First-principles data

With r²SCAN+rVV10, we obtain for the band of the rock of CH3 bonded to Mo and Si (mixed with the rock of CH3 bonded to Si; the highest in wavenumber of 3 such; one mode per cell) at the reacting site after the step SiHMe3 → SiMe3* + H* on bare Mo(110) (1.1 nm² cell) (remark: not checked against measurements; the product may have lower forms) an IR intensity per cell with the field normal to the surface of 33 km/mol.

With DFT (r2SCAN), we obtain for an O atom (bonded to 2 In and 2 Zn; 3.15 Å from the defect) at an O vacancy (charge +2; the missing O was bonded to 2 In and 2 Zn; nearest metals In at 2.4 Å, In at 2.7 Å, Zn at 2.7 Å, Zn at 2.7 Å and Zn at 2.7 Å) in amorphous InZnO_x (In/Zn = 1/1) (remark: not checked against measurements; a learned potential made the glass; without the cell's charged background, about 0.2 eV higher per unit of positive charge; with the core hole its sign may differ) an initial-state oxygen 1s core-electron binding energy minus its mean value in the film without defects of -0.10 eV and a defect-induced initial-state shift in the O 1s binding energy of the same atom of -0.01 eV.

Calculations on monoclinic (P21/c) ZrO2 with Se on 6.25% of the anion sites (stress-free, Zr32O60Se4 cell) with DFT-PBEsol (remark: not checked against measurements) yield a calculated E$_{gap}$ (counting any defect levels) of 1.57 eV.

With DFT-PBEsol, we obtain for wurtzite ZnO with Cd on 8.33% of the cation sites ((0001) film at -3% biaxial strain, one quasi-random Zn44Cd4O48 cell) (remark: not checked against measurements; the gap is narrow, which makes responses unsure) a longitudinal acoustic velocity along c (open circuit) of 6.74 km s⁻¹.

With r²SCAN on HSE06 geometries, we obtain for Re on Zn's site in wurtzite ZnO [P63mc] (charge +3, spin 1, about C3v symmetry, nucleus: Re with 5 O at 1.86 to 2.10 Å, part of the defect and with the most spin) (remark: transition-metal guests' couplings missed their lab check; the orbital term is left out, and may be large) an anisotropic ¹⁸⁷Re hyperfine constant b (A∥ = a + 2b) of 101 MHz.

Calculations on an ordered monolayer of the phosphonic acid C10H6F17O3P (R-PO(OH)2 → RPO3H* + ½ H2, R = 1H,1H,2H,2H-perfluorodecyl) on pristine (110) facet of Cu (3.19 molecules per nm², 2 per cell) with optB88-vdW on rev-vdW-DF2 geometries (remark: this kind of calculation missed its lab check; such changes were mostly too negative; noisy by about 0.05 eV; a thicker slab binds a little more weakly) yield a work function difference (coated minus uncoated) of 0.23 eV.

Calculations on the reaction Ti(N(CH3)2)2Cl2* + H* → Ti(N(CH3)2)Cl2* + HN(CH3)2* on Al-terminated γ-TiAl(110) precovered with 6.6 H per nm² (1.37 nm² cell) with harmonic transition-state theory on rev-vdW-DF2 (remark: this method missed its lab check on clean surfaces' barriers; the layer rearranges into a lower form than its reference; the layer has a lower arrangement that the search missed; the barrier may be too low, as DFT didn't follow the whole path; DFT didn't follow the whole path; may be too fast, as any rise to the separated fragments isn't counted) yield a base-10 logarithm of the per-site forward rate constant in s⁻¹ at 200 °C and unit coverages of -6.1, a base-10 logarithm of the per-site forward rate constant in s⁻¹ at 300 °C and unit coverages of -2.7 and a base-10 logarithm of the per-site forward rate constant in s⁻¹ at 400 °C and unit coverages of -0.2.

Calculations on OH⁻ attack in water that cleaves the Ge–O bond of Ge(OH)$_3$-OSiH$_3$ (a molecular model of SiGe oxide) (4 further explicit waters, etchant at 1 mol/L, associative path) with ωB97M-V/SMD//B3LYP-D4 (remark: this method missed its lab check) yield a ΔE‡_elec(gas) contribution to ΔG‡ (25 °C) of 23.1 kJ mol⁻¹, a continuum solvation term of the activation Gibbs energy ΔG‡ at 25 °C of 12.2 kJ mol⁻¹, a zero-point correction to the Gibbs free energy barrier at 25 °C of -5.3 kJ mol⁻¹, a thermal enthalpy term in the activation free energy at 25 °C of 0.1 kJ mol⁻¹ and an entropic contribution (−TΔS‡) to the Gibbs free energy of activation at 25 °C of -1.5 kJ mol⁻¹.

With LAK on r²SCAN geometries, we obtain for a Ga atom (bonded to 4 O at 1.82 to 1.93 Å) in Ga$_2$O$_3$ in the amorphous state (defect-free, quenched sample 6) (remark: such values missed their lab check; a learned potential made the glass) a ⁷¹Ga quadrupole coupling C_Q (eQV_zz/h) of -19.8 MHz.

With HSE06 ΔSCF on r²SCAN+rVV10 geometries, we obtain for a Si atom (bonded to 4 H, and to O of the surface) of intact adsorbed SiH4 on bare monoclinic HfO2(-111) (coverage 0.76 per nm²) (remark: not checked against measurements; at best metastable, as a reacted form is lower) a Si 2p3/2 binding energy shift relative to Si bonded to 4 H in gas-phase SiH$_4$ of -1.26 eV.

Calculations on a Ga atom (bonded to 4 O; 2.51 Å from the defect) at an O vacancy with one H 4.4 Å away (charge +1; as H on metal; the missing O was bonded to 1 In and 2 Ga; the metals nearest to the vacant site are Ga at 2.1 Å, Ga at 2.5 Å, In at 2.7 Å, In at 3.1 Å and Ga at 3.2 Å) in amorphous InGaO_x (In/Ga = 2/1) with HSE06 on r²SCAN geometries (remark: such values missed their lab check; a learned potential made the glass) yield a ⁷¹Ga quadrupole coupling C_Q (eQV_zz/h) of -19.9 MHz.

Calculations on an In atom (bonded to 5 O; 3.41 Å from the defect) at an O vacancy holding one H (charge -1; as H on metal; the missing O was bonded to 1 In, 2 Ga and 1 Zn; nearest metals Ga at 1.5 Å, Zn at 1.7 Å, In at 2.4 Å, Ga at 2.5 Å and Ga at 2.9 Å) in InGaZnO$_4$ in the amorphous state with DFT (r2SCAN) (remark: not checked against measurements; a learned potential made the glass; it may ionize in a larger cell; metals trap two of the electrons, and in HSE06 such forms are almost never as stable as charge +1; without the cell's charged background, about 0.2 eV higher per unit of positive charge; with the core hole its sign may differ) yield an initial-state indium 1s core-electron binding energy minus its mean value in the film without defects of -0.40 eV and a defect-induced initial-state shift in the In 1s binding energy of the same atom of 0.06 eV.

With hybrid DFT (HSE06), we obtain for Tc$_{\mathrm{Si}}$ in 4H-SiC (4H polytype, charge +1, spin 1, on the quasi-cubic site of Si, about C3v symmetry, nucleus: C with 4 Si at 1.87 to 1.89 Å, 4.38 Å from the atom with the most spin, mean of 6 alike) a carbon-13 contact hyperfine coupling of 1.01 MHz, an anisotropic ¹³C HFC A$_{aniso}$ (A∥ = A$_{iso}$ + 2A_aniso) of 0.36 MHz, a net unpaired spin inside the atomic Voronoi polyhedron of 0.004 electrons and a p-projected spin magnetization within the atom's PAW sphere of 0.002 electrons.

With DFT (r2SCAN), we obtain for an O atom (bonded to 1 In and 2 Ga; 3.01 Å from the defect) at an O vacancy holding one H (charge +1; as H on metal; the missing O was bonded to 4 Ga; nearest metals Ga at 1.9 Å, Ga at 2.1 Å, Ga at 2.5 Å, Ga at 2.7 Å and Ga at 3.0 Å) in amorphous In-Ga oxide (In:Ga = 1:5) (remark: such values missed their lab check; a learned potential made the glass; the structure isn't a minimum in HSE06; includes a lasting rearrangement of the glass) a ¹⁷O quadrupole coupling C_Q (eQV_zz/h) of 5.34 MHz and an asymmetry parameter η of the electric field gradient tensor of 0.58.

Calculations on a Ga atom (bonded to 5 O; to 4 O without the defect; 2.77 Å from the defect) at an O vacancy holding two H (charge +2; as one H on metal and a hydroxyl; the missing O was bonded to 1 In and 2 Ga; nearest metals Ga at 1.9 Å, In at 1.9 Å, Ga at 3.1 Å, Ga at 3.2 Å and Ga at 3.6 Å) in a-InGaZnO (In:Ga:Zn = 2:3:1) with LAK on r²SCAN geometries (remark: such values missed their lab check; a learned potential made the glass; includes a lasting rearrangement of the glass) yield a ⁷¹Ga quadrupole coupling C_Q (eQV_zz/h) of -8.3 MHz.

Calculations on an O₂Ge≡Ge• centre near the GeO$_2$/Ge(001) interface, model 2 (1.1 Å into the amorphous GeO2 from interface 1, total charge 0, reaction: Ge-H + HF → Ge-F + H2) with RPBE (remark: one path at one site in one model; not checked against measurements) yield an initial-state energy relative to the isolated neutral passivated site and gas-phase HF of 0.26 eV, an energy at the top of the reaction barrier, taking the isolated uncharged passivated site plus HF in vacuum as zero of 1.88 eV, a final-state energy minus the summed energies of the separate neutral passivated site and gas-phase HF molecule of 0.68 eV and a reaction energy from isolated reactants to isolated products of -0.30 eV.

Calculations on Nb migration by the vacancy mechanism in RhAl [Pm-3m] (on Al's site, paired with a vacancy of Al) with DFT (r2SCAN) yield a Q$_{Bader}$(Nb), lowest-energy state of 1.43 e, a Nb magnetic moment in the lowest-energy configuration of 0 μ_B, a ground-state relaxation volume of 0.8 Å³, a minimum Nb-Rh distance in the ground state of 2.57 Å and a minimum Nb-Al distance in the ground state of 3.00 Å.

Calculations on the V$_{\mathrm{Ga}}$-O$_{\mathrm{As}}$ associate in GaAs (charge 0, C3v symmetry) with RPBE at r²SCAN's lattice (remark: another spin is lower in r2SCAN) yield an average O–Ga bond length (3 bonds of the defect O, 64-site supercell, single k-point) of 2.020 Å.

With DFT-PBEsol, we obtain for phosphorus-substituted GaN in the wurtzite structure at an anion-site concentration of 2.08% (stress-free, Ga48PN47 cell, single domain) (remark: not checked against measurements) an elastic stiffness constant C$_{11}$ of 336 GPa, an elastic stiffness constant C$_{12}$ of 125 GPa, an elastic stiffness constant C$_{13}$ of 91 GPa, an elastic stiffness constant C$_{33}$ of 374 GPa and an elastic stiffness constant C$_{44}$ of 89 GPa.

Calculations on the reaction CH3OH* → CH3O* + H* on Ru(10-15) precovered with 5.9 C2H5 per nm² (1.35 nm² cell) with harmonic transition-state theory on rev-vdW-DF2 (remark: this method missed its lab check on clean surfaces' barriers; the layer rearranges into a higher form than its reference, and a lower one may exist; the layer rearranges into a lower form than its reference; the layer has a lower arrangement that the search missed; the search may have missed a lower arrangement of the layer) yield a common logarithm of the rate constant of the back reaction in s⁻¹ per site, at 300 °C and unit coverages of 5.4.

Calculations on the reaction Rh(cod)(Cp)* → Rh(Cp)* + cod* on Rh(211) precovered with 7.3 CO per nm² (1.78 nm² cell, cod: 1,5-cyclooctadiene) with r²SCAN+rVV10//rev-vdW-DF2 (remark: the same calculation in rev-vdW-DF2 missed its lab check on clean surfaces' barriers; an adsorbate's ring lies on the surface, and has nearly left its metal; the barrier may be far too high, as the path may not begin at the reactant's lowest pose; DFT didn't follow the whole path; the slab's lower magnetic state isn't used) yield an E$_{TS}$ − E$_{IS}$, with the adsorbed reactant as initial state of 0.94 eV.

With PBEsol ΔSCF on r²SCAN+rVV10 geometries, we obtain for an N atom (in H3N2; bonded to 2 H and N; accepting an H bond from N, donating an H bond to N) of the adsorbed product of the step NH2* + N2H4 → NHNH2* + NH3 on GaN (10$\bar{1}$0) face with all top gallium sites singly occupied by NH$_2$ and all top nitrogen sites singly occupied by hydrogen (coverage 1.01 per nm²) (remark: not checked against measurements; the product may have lower forms) a N 1s core-level shift (CLS) from the line of N with bonds to 2 H and to N in gas-phase N$_2$H$_4$ of -2.19 eV.

With DFT (r2SCAN), we obtain for an O atom (bonded to 4 In; 3.83 Å from the defect) at an O vacancy holding one H (charge -1; as H on metal; the missing O was bonded to 3 In and 1 Ga; nearest metals In at 1.8 Å, Ga at 1.9 Å, In at 2.4 Å, In at 2.8 Å and In at 3.4 Å) in amorphous In-Ga-Zn oxide (In:Ga:Zn = 10:1:1) (remark: not checked against measurements; a learned potential made the glass; it may ionize in a larger cell; metals trap two of the electrons, and in HSE06 such forms are almost never as stable as charge +1; without the cell's charged background, about 0.2 eV higher per unit of positive charge; with the core hole its sign may differ) an initial-state oxygen 1s core-electron binding energy minus its mean value in the film without defects of 0.24 eV and a defect-induced initial-state shift in the O 1s binding energy of the same atom of -0.08 eV.

Calculations on F$_{\mathrm{Se}}$ in ordered GeSe$_{0.25}$S$_{0.75}$ [No. 2] (an ordered alloy) with r²SCAN+rVV10 yield a nearest-neighbor F-Ge distance (charge state +1) of 2.05 Å, a F off-site displacement, q = +1 of 0.71 Å, a nearest-neighbor F-Ge distance (charge state -1) of 1.86 Å and a F off-site displacement, q = -1 of 0.98 Å.